{"compound": "La8As2PNS3", "space_group": "C2/m", "method": "r²SCAN", "mean separation ⟨d⟩ between phosphorus and its 6 closest neighbors [angstrom]": 2.958, "mean separation ⟨d⟩ between arsenic and its 6 closest neighbors [angstrom]": 2.997}
{"compound": "Ta2Nb2As3P5", "space_group": "P1", "method": "r²SCAN", "mean separation ⟨d⟩ between phosphorus and its 6 closest neighbors [angstrom]": 2.649}